Compound	Symmetry	System	Functional	Theoretical band gap [eV]
B3SbAs2	Imm2	(010) surface, 5.2 Å film	DFT (PBEsol)	0.00
HfTi3O8	Immm, no. 71	-	DFT (r2SCAN)	2.38
GeSi2N4	P21/m, no. 11	(010) face, 7.5 Å film	DFT-LDA	0.89
Au3Bi	Pmmn	(001) surface, 12.3 Å film	revPBE	0.00